## C15H18N2O (P-1)
r²SCAN+rVV10 results
conduction-band effective mass: 3.90 mₑ

## beta-NiZn (Pm-3m)
r2SCAN results
real part of the relative permittivity at 633 nm: -7.3
imaginary part of the relative permittivity at 633 nm: 15

## Ba2PbPuO6 (#225)
r²SCAN+U results
EFG tensor eigenvalue Vzz for Ba: 0.30 ×10²¹ V/m²
Ba quadrupolar asymmetry parameter ηQ: 0.00
abs(CQ) for Ba: 1.68 MHz
highest pure quadrupole resonance frequency of barium: 0.842 MHz
EFG tensor eigenvalue Vzz for Pb: 0.78 ×10²¹ V/m²
Pb quadrupolar asymmetry parameter ηQ: 0.00

## Sc2ZrAs (#63)
r2SCAN results
mean atomic spin moment of zirconium including its induced spin density: 0.63 Bohr magnetons

## Mg2InMoO6 (#1)
r²SCAN+U results
elastic constant C11: 289 GPa
elastic constant C12: 126 GPa
elastic constant C13: 99.1 GPa
elastic constant C22: 268 GPa
elastic constant C23: 103 GPa
elastic constant C33: 256 GPa

## Ba2BN2Br (#166)
HSE06 results
computed smallest direct band-gap energy Eg,dir: 4.06 eV
computed energy gap including spin-orbit interaction: 3.34 eV

## Y3Pd20Ge6 (#225)
r2SCAN results
4d-projected local density of states at the Fermi level per eV per yttrium atom: 0.41
4d-projected local density of states at the Fermi level per eV per palladium atom: 0.22
4s-projected local density of states at the Fermi level per eV per germanium atom: 0.030
4p-projected local density of states at the Fermi level per eV per germanium atom: 0.48

## AgSnGeO5 (C2/c)
r2SCAN results
electron DOS effective mass: 7.8 mₑ
NC (300 K): 5.5e+20 per cm³
spacing of the two lowest conduction bands in the spin channel of the CBM: 0.00 eV
hole mass: 5.8 mₑ
mh* (DOS): 7.8 mₑ
NV (300 K): 5.4e+20 per cm³

## RbH2PO3Se (Cm)
r2SCAN results
2p orbital population per O atom (occupied states): 5.0
occupied O 2p band center relative to the valence band maximum: -4.56 eV
4p orbital population per Se atom (occupied states): 4.7
occupied Se 4p band center relative to the valence band maximum: -0.81 eV

## LiMnP2S6 (#5)
r²SCAN+rVV10 shifted to the HSE06 gap results
refractive index in the long-wavelength limit: 2.76
high-frequency relative permittivity: 7.64
real part of the complex refractive index at 589 nm: 3.00
birefringence in the long-wavelength limit: 0.506
birefringence at a wavelength of 589 nm: 0.831
E_onset (direct absorption, α = 1/μm): 1.03 eV

## Zr3Au4 (I4/mmm)
r2SCAN results
ε″ (interband, 0.5 eV): 30
ε″ (interband, 0.75 eV): 18
ε″ (interband, 1 eV): 20
ε″ (interband, 1.25 eV): 23
ε″ (interband, 1.5 eV): 19
ε″ (interband, 2 eV): 22

## BaCa(SO4)2 (#164)
r2SCAN results
elastic constant C11: 100 GPa
elastic constant C12: 48.6 GPa
elastic constant C13: 37.6 GPa
elastic constant C33: 80.0 GPa
elastic constant C44: 33.8 GPa
elastic constant C14: 13.4 GPa

## Sc4MgCo3 (#123)
r2SCAN results
compression modulus: 76 GPa

## RbAgSrI4 (#11)
r²SCAN+rVV10 results
4p orbital population per Rb atom (occupied states): 6.0
occupied Rb 4p band center relative to the valence band maximum: -10.49 eV
4d orbital population per Ag atom (occupied states): 9.9
occupied Ag 4d band center relative to the valence band maximum: -2.83 eV
5p orbital population per I atom (occupied states): 5.6
occupied I 5p band center relative to the valence band maximum: -1.68 eV

## Ca2CoIrN2 (#47)
r2SCAN results
Fermi-level density of states g(EF) in the presence of SOC: 0.16 per eV per atom
atomization energy per atom with SOC: 4.85 eV per atom

## La3CuAu (#63)
r2SCAN results
Fermi-level density of states g(EF) in the presence of SOC: 0.84 per eV per atom

## Ir2TaAl (#139)
r2SCAN results
formation energy from the elements: -0.84 eV per atom

## Li8PoO6 (#148)
r2SCAN results
conduction-band effective mass: 1.00 mₑ

## BiRhTe (#31)
r2SCAN results
volume per atom: 24.5 Å³ per atom

## Ca2AlWO6 (P21/c)
r²SCAN+U results
first-order pressure coefficient of the electronic gap: -3.4 meV/GPa
computed volume deformation potential of the band gap aV: 0.64 eV
computed V(∂Eg^dir/∂V): 1.33 eV
logarithmic volume derivative of the magnetic moment: 0.24
K: 189 GPa

## SrSeO3 (strontium selenite) (#11)
r²SCAN shifted to the HSE06 gap results
refractive index n for 589 nm light polarised at 16° to the c axis: 1.77
refractive index along the b axis at 589 nm: 1.89
principal refractive index at 589 nm (33° from a): 1.93

## La8GeAs3Te4 (#166)
r²SCAN+rVV10 results
ρ × λ (worst axis): 29.6 ×10⁻¹⁶ Ω m²

## Sr2Ir4Ga3Sn (#115)
r2SCAN results
5d orbital population per Ir atom (occupied states): 8.3
centroid of the occupied Ir 5d PDOS (EF = 0): -2.33 eV
4s orbital population per Ga atom (occupied states): 1.3
centroid of the occupied Ga 4s PDOS (EF = 0): -6.81 eV
4p orbital population per Ga atom (occupied states): 2.3
centroid of the occupied Ga 4p PDOS (EF = 0): -3.15 eV

## Tm2O2S (thulium oxysulfide) (#164)
r2SCAN results
nearest-neighbour bond length d(Tm–O): 2.22 Å
nearest-neighbour bond length d(Tm–S): 2.83 Å